formula  space group  case  method  remark  result
tetragonal AgPd₂Sr₂  P4/mbm, No. 127  -  DFT-r2SCAN  doubtful  electronic DOS in a window of about ±0.2 eV centered on the Fermi energy 0.459 states/eV per atom
cubic Ta₂PbKO₆  Fm-3m, No. 225  +2% [110] uniaxial strain, lateral dimensions fixed  OFR2  -  electronic DOS in a window of about ±0.2 eV centered on the Fermi energy 0.254 states/eV per atom
tetragonal CoTi₂  I4/mmm, No. 139  uniaxial strain ∥ [110]: -1.2%  HSE03  -  electronic DOS in a window of about ±0.2 eV centered on the Fermi energy 0.635 states/eV per atom; DOS spin polarization near E_F 11.41 %; maximum site-projected spin moment 1.653 Bohr magnetons; total energy per atom referenced to zero strain 1.438 meV/atom; tension-positive uniaxial stress -2.125 GPa
orthorhombic W₅Ti₂  Fmmm, No. 69  biaxially strained by -1.5% in the (001) plane  DFT-r2SCAN  -  electronic DOS in a window of about ±0.2 eV centered on the Fermi energy 0.846 states/eV per atom; total energy per atom referenced to zero strain 11.11 meV/atom; direction-averaged in-plane stress σ_ip (positive for tension) -7.230 GPa
trigonal VTiS₄  P-3m1, No. 164  -  DFT (LDA)  -  electronic DOS in a window of about ±0.2 eV centered on the Fermi energy 0.585 states/eV per atom; maximum site-projected spin moment 0.000 Bohr magnetons; DOS spin polarization near E_F 11.99 %
tetragonal Ga₂ZnV  I-4m2, No. 119  uniaxial strain ∥ [001]: +2.4%  vdW-DF3-opt2  -  electronic DOS in a window of about ±0.2 eV centered on the Fermi energy 0.464 states/eV per atom; Fermi-surface average of v_F 3.837 10⁵ m/s; total energy per atom referenced to zero strain 4.803 meV/atom; tension-positive uniaxial stress 4.429 GPa
tetragonal Ni₂Cr₃  P4/mmm, No. 123  -  BEEF-vdW  doubtful  electronic DOS in a window of about ±0.2 eV centered on the Fermi energy 1.230 states/eV per atom; DOS spin polarization near E_F 2.40 %; maximum site-projected spin moment 2.320 Bohr magnetons
rhombohedral CuLaSbS  R-3m, No. 166  -  DFT-PBEsol  -  electronic DOS in a window of about ±0.2 eV centered on the Fermi energy 0.412 states/eV per atom
B2 CoGa  Pm-3m  +3.6% uniaxial strain along [001], other dimensions held  HISS  -  electronic DOS in a window of about ±0.2 eV centered on the Fermi energy 0.304 states/eV per atom; Fermi-surface average of v_F 3.151 10⁵ m/s
NpAsS  P4/nmm  +1.5% biaxial strain in the (001) plane, other dimensions held  DFT-r2SCAN  -  electronic DOS in a window of about ±0.2 eV centered on the Fermi energy 0.534 states/eV per atom; DOS spin polarization near E_F 71.64 %; maximum site-projected spin moment 3.587 Bohr magnetons; total energy per atom referenced to zero strain 7.051 meV/atom; direction-averaged in-plane stress σ_ip (positive for tension) 3.319 GPa
cubic AgCa  Pm-3m, No. 221  -  DFT-HSE06  -  electronic DOS in a window of about ±0.2 eV centered on the Fermi energy 0.675 states/eV per atom; Fermi-surface average of v_F 6.834 10⁵ m/s; G_H 14.91 GPa; Young's modulus E in the Hill approximation 38.98 GPa; elastic modulus C11 50.85 GPa; elastic modulus C12 25.13 GPa
AuCd4  I4/mmm  -  DFT-HSE06  doubtful: it relaxed to a cell whose proportions differ from the given one's by over 8%  electronic DOS in a window of about ±0.2 eV centered on the Fermi energy 0.288 states/eV per atom